First-principles data

Rb2NaYH6 (space group Fm-3m) was studied in DFT (r2SCAN), where its mean atomic volume equals 18.4 A^3/atom.